Simulation summary

a-HfO2 (6.7 OH/nm²), trimethylgallium adsorbed on a full inhibitor layer of aniline (bound by aniline + OH* → C6H6N* + H2O; 4.2 per nm²), 1.19 nm² supercell, gas pressure 10 Pa
functional: transition-state theory on rev-vdW-DF2//r2SCAN+rVV10
remark: not checked against measurements; one patch of a glass that a learned potential made; with estimated vibrations
log10(equilibrium coverage) of the molecularly adsorbed species at 250 °C, as a fraction of sites and with reactions neglected: -8.5

amorphous Ta2O5 with 4.7 OH per nm², H2 adsorbed on a full inhibitor layer of ethanol (bound by EtOH + OH* → C2H5O* + H2O; 4.7 per nm²), 1.27 nm² cell
functional: r2SCAN+rVV10
remark: one patch of a glass that a learned potential made; the slab has a lower form
interatomic distance of the closest molecule–surface hydrogen–hydrogen pair: 2.27 Å
Bader charge of the adsorbate: 0.00 e

clean (111) surface of copper, bis(cyclopentadienyl)dimethylhafnium adsorbed on a full inhibitor layer of aniline (bound by aniline → C6H6N* + ½ H2; 5.4 per nm²), less one molecule per cell,, 1.48 nm² supercell, gas pressure 10 Pa
functional: transition-state theory on rev-vdW-DF2//r2SCAN+rVV10
remark: not checked against measurements; with estimated vibrations
log10(equilibrium coverage) of the molecularly adsorbed species at 250 °C, as a fraction of sites and with reactions neglected: -9.9

α-cristobalite SiO2(101) slab terminated by single silanols at a coverage of 4.9 nm⁻², reaction Ru(tmm)(CO)3 → Ru(tmm)(CO)2* + CO (Ru(tmm)(CO)3 = tricarbonyl(trimethylenemethane)ruthenium) at a full inhibitor layer of (dimethylamino)trimethylsilane (bound by SiMe3(NMe2) + H* → SiC3H9* + C2H7N; 2.5 per nm²), less one molecule per cell,, 1.63 nm² supercell, gas pressure 10 Pa
functional: transition-state theory on r2SCAN+rVV10
remark: not checked against measurements; with estimated vibrations
log10 of the site-normalized net reaction rate in s⁻¹ at 150 °C, with competing channels neglected: -14.4
log10 of the site-normalized net reaction rate in s⁻¹ at 250 °C, with competing channels neglected: -11.6
log10 of the site-normalized net reaction rate in s⁻¹ at 350 °C, with competing channels neglected: -9.7

hydroxylated m-ZrO2(-111) surface (4.5 bridging OH/nm²), reaction [C2H5O]* + MoCl5 → Cl* + [C2H5O]MoCl4 at a full inhibitor layer of ethanol (bound by EtOH + OH* → C2H5O* + H2O; 4.5 per nm²), supercell area of 1.33 nm²
functional: HSE06-D3(BJ)//r2SCAN+rVV10
remark: not checked against measurements
energy of the separated products relative to the separated reactants: -0.67 eV

clean TiN(100), reaction Mo(CO)6 → Mo(CO)5* + CO* at a full inhibitor layer of 1,3-dimethylimidazol-2-ylidene (bound by IMe → C5H7N2* + ½ H2; 3.4 per nm²), less one molecule per cell,, supercell area of 1.78 nm²
functional: r2SCAN+rVV10
remark: not checked against measurements; from a constrained structure, not a true saddle
apparent activation energy relative to the separated reactants: -0.39 eV
ΔE‡ (from the adsorbed state): 0.69 eV
ΔE_TS, inhibited minus uninhibited surface, each at its best site: 0.70 eV

clean (110) surface of tungsten, reaction Ru(EtCp)2 → C14H17Ru* + H* (by C-H scission; Ru(EtCp)2 = bis(ethylcyclopentadienyl)ruthenium) at a full inhibitor layer of butanethiol (bound by BuSH → C4H9S* + ½ H2; 6.1 per nm²), 1.48 nm² supercell, gas pressure 10 Pa
functional: transition-state theory on rev-vdW-DF2//r2SCAN+rVV10
remark: not checked against measurements; from a constrained structure, not a true saddle; with estimated vibrations
Arrhenius activation energy of the surface reaction starting from the adsorbed state at 250 °C: 5.87 eV
decadic logarithm of the rate coefficient in s⁻¹ for reaction out of the adsorbed state at 250 °C: -43.9
log10 of the fraction of impinging molecules that react at 250 °C: -59.4

clean (110) surface of molybdenum, reaction MoCl5 → MoCl4* + Cl* at a full inhibitor layer of pinacolborane (bound by HBpin → BC6H12O2* + ½ H2; 2.6 per nm²), less one molecule per cell,, supercell area of 1.54 nm²
functional: optB88-vdW//r2SCAN+rVV10
remark: not checked against measurements; other bonds change too
reaction energy before product desorption, relative to the separated reactants: -7.29 eV

pristine Si–Co–Si trilayer-terminated CoSi2(111), reaction HfCl4 → HfCl3* + Cl* at a full inhibitor layer of butanethiol (bound by BuSH → C4H9S* + H*; 3.6 per nm²), less one molecule per cell,, supercell area of 1.10 nm²
functional: r2SCAN+rVV10
remark: not checked against measurements
reaction energy before product desorption, relative to the separated reactants: -0.98 eV

bare Pt(111), tricarbonyl(trimethylenemethane)ruthenium adsorbed on a full inhibitor layer of butanal (bound by butanal → C4H7O* + ½ H2; 5.4 per nm²), 1.67 nm² cell
functional: r2SCAN+rVV10
remark: the reference layer relaxed to a lower form
shortest distance from the molecule's C to an inhibitor's H: 2.70 Å
precursor Ru height above the top non-hydrogen atom of the undisturbed layer: 3.2 Å
Bader charge of the adsorbate: -0.01 e

amorphous Si3N4 surface with 4.3 NH2 nm⁻² and 4.3 NH nm⁻², reaction C11H19O2* + H2O → Hthd + OH* at a full inhibitor layer of 2,2,6,6-tetramethyl-3,5-heptanedione (enol) (bound by Hthd + NH2* → C11H19O2* + NH3; 1.7 per nm²), supercell area of 1.16 nm²
functional: r2SCAN+rVV10
remark: one patch of a glass that a learned potential made; the slab has a lower form
lower bound on the imaginary frequency along the reaction coordinate at the transition state: 148 1/cm
ΔE_ZPE of the transition state with respect to the isolated reactants: 0.03 eV

4H-SiC(0001), with one OH on each top Si atom, bis(cyclopentadienyl)ruthenium adsorbed, 0.98 nm² cell
functional: r2SCAN+rVV10
remark: not checked against measurements; on the hexagonally stacked one of this polytype's two terraces
molecular adsorption energy (negative if bound): -0.57 eV

amorphous RuO2 film on Ru(0001) bearing 3.8 OH/nm² (model of the native oxide on Ru), reaction RuCpEt(CO)2 → Ru(C5H5)Et(CO)* + CO* (RuCpEt(CO)2 = dicarbonyl(cyclopentadienyl)(ethyl)ruthenium), supercell area of 1.57 nm²
functional: r2SCAN+rVV10
remark: one patch of a glass that a learned potential made
Ru–C separation at the saddle point for the bond that breaks: 2.41 Å
lower bound on the imaginary frequency along the reaction coordinate at the transition state: 334 1/cm

amorphous MoO3 with 4.1 OH per nm² (a model of molybdenum's native oxide), carrying the product of O-H* + Mo(NtBu)2(NMe2)2 → O-Mo(NtBu)2(NMe2)* + HNMe2, reaction Mo(NtBu)2(NMe2)* + H2 → MoH(NtBu)2* + HNMe2, 1.46 nm² cell
functional: optB88-vdW//r2SCAN+rVV10
remark: not checked against measurements; from a constrained structure, not a true saddle; one patch of a glass that a learned potential made
ΔE‡ (from the adsorbed state): 1.12 eV
apparent activation energy relative to the separated reactants: 0.97 eV

wz-CoO(0001) with 5.7 bridging OH nm⁻², as a model of the native oxide on cobalt, bis(tert-butylimido)bis(dimethylamido)molybdenum adsorbed, supercell area of 1.40 nm²
functional: r2SCAN+rVV10
shortest adsorbate–surface Mo–O distance (Mo of the adsorbate, O of the surface): 2.28 Å
shortest adsorbate–surface N–Co distance (N of the adsorbate, Co of the surface): 2.12 Å
shortest adsorbate–surface N–H distance (N of the adsorbate, H of the surface): 2.00 Å
largest Mo-N bond stretch on adsorption: 9 %
Bader charge of the adsorbate: 0.06 e

Si0.5Ge0.5(100), with OH on each dimer's Si and H on its Ge, on alternate sides of the row, reaction O-[C3H9Si]* + Hf(NMe2)4 → O-Hf(NMe2)3* + [C3H9Si]NMe2 (Hf(NMe2)4 = tetrakis(dimethylamido)hafnium) at a full inhibitor layer of (dimethylamino)trimethylsilane (bound by SiMe3(NMe2) + H* → SiC3H9* + C2H7N; 3.3 per nm²), 1.22 nm² cell, gas at 10 Pa
functional: transition-state theory on optB88-vdW//r2SCAN+rVV10
remark: not checked against measurements; from a constrained structure, not a true saddle; one random arrangement of the alloy; with estimated vibrations
Arrhenius activation energy of the surface reaction starting from the adsorbed state at 250 °C: 3.35 eV
decadic logarithm of the rate coefficient in s⁻¹ for reaction out of the adsorbed state at 250 °C: -23.5
log10 of the fraction of impinging molecules that react at 250 °C: -35.8

H-passivated Si(110) with a single H bonded to every outermost Si atom, reaction Si3H8 → SiH(SiH3)2* + H* (opening one of the surface's Si-Si bonds), 1.25 nm² supercell, gas pressure 10 Pa
functional: transition-state theory on rev-vdW-DF2//r2SCAN+rVV10
remark: this method missed its lab check on sticking probabilities; the product can fall back, so it assumes a further step that takes 1 s; with estimated vibrations
log10 of the site-normalized net reaction rate in s⁻¹ at 150 °C, with competing channels neglected: -24.7
log10 of the site-normalized net reaction rate in s⁻¹ at 250 °C, with competing channels neglected: -20.3
log10 of the site-normalized net reaction rate in s⁻¹ at 350 °C, with competing channels neglected: -19.0
log10 of the site-normalized net reaction rate in s⁻¹ at 450 °C, with competing channels neglected: -18.2

clean (0001) surface of ruthenium, reaction RuO4 → RuO3* + O* at a full inhibitor layer of ethanethiol (bound by EtSH → C2H5S* + ½ H2; 6.3 per nm²), 1.57 nm² supercell, gas pressure 10 Pa
functional: transition-state theory on rev-vdW-DF2//r2SCAN+rVV10
remark: not checked against measurements; each molecule is taken to wait as the bound ion; from a constrained structure, not a true saddle; the adsorbed precursor is ionized, so this holds only at about one per cell; the inhibitors move aside, over an unknown barrier; the rate leaves out the wait in a deeper state, so may be far too fast; the top may be a constrained point on the way into the layer; with estimated vibrations
log10 of the site-normalized net reaction rate in s⁻¹ at 150 °C, with competing channels neglected: -1.3
log10 of the site-normalized net reaction rate in s⁻¹ at 250 °C, with competing channels neglected: -0.9
log10 of the site-normalized net reaction rate in s⁻¹ at 350 °C, with competing channels neglected: -0.7

Ge(100)-(2×1):H with one H per dimer atom, reaction Ge-H* + SnCl4 → Ge-SnCl3* + HCl, supercell area of 1.28 nm²
functional: ωB97M-V//r2SCAN+rVV10
remark: not checked against measurements
reaction energy before product desorption, relative to the separated reactants: -0.82 eV
desorption energy E_des of the gas-phase product: 0.21 eV

a-Al2O3 (7.2 OH/nm²), reaction O-H* + SiMe3(NMe2) → O-SiMe3* + HNMe2 (SiMe3(NMe2) = (dimethylamino)trimethylsilane), supercell area of 1.11 nm²
functional: r2SCAN+rVV10
remark: not checked against measurements; one patch of a glass that a learned potential made; the slab has a lower form
reaction energy before product desorption, relative to the separated reactants: -1.89 eV
desorption energy E_des of the gas-phase product: 0.86 eV

theta-TaN(0001), NH-terminated, with NH filling all sites of the next N layer, reaction Mo(CO)6 → Mo(CO)5* + CO, 0.89 nm² supercell, gas pressure 10 Pa
functional: transition-state theory on r2SCAN+rVV10
remark: this method missed its lab check on sticking probabilities; a product has no bond to the surface, and might desorb; a structure isn't fully relaxed
log k_b (base 10, backward reaction, s⁻¹) at 250 °C: 7.9